Simulation summary

Task: estimate the PET-MAD-S 1.6 (machine-learned potential) result for PbSrF₄ (#166).
Answer: bulk modulus 74 GPa

Q: What does RPBE give for Hf₂ZrSnO₈ (#160)?
A: The calculated band gap is 2.9 eV.

Task: estimate the DFT (LDA) result for ordered In₀.₅Al₀.₅P (#115) (ε_[001] = +2.4%, uniaxial).
Answer: volume 22 Å³ per atom

Q: What does DFT-PBEsol give for Ta₅C₃ (#193)?
A: The volume is 12 Å³ per atom.